Simulation summary

Mg7SeSTe5 (space group Cm); r²SCAN; average Mg-site bond length (4 nearest neighbors) 2.718 Å
Co₃NiSi₈ (space group I4/mmm), under uniaxial strain of +0.75% in the [110] direction; GGA-PBE; cell volume per atom 12.9 Å³ per atom
Sb₃B₅As₈ (space group Pm); GGA-PBE; E_form 0.24 eV/atom
ScInO₃ (space group R3c), +2.4% biaxial strain parallel to (0001); GGA-PBEsol; unit-cell edge length a 5.529 Å; c 14.07 Å; D_calc 5.558 g/cm³; nearest-neighbor distance averaged over all atoms 2.100 Å; shortest Sc nearest-neighbour distance 2.089 Å; longest Sc–X distance (X = first-shell neighbor) 2.200 Å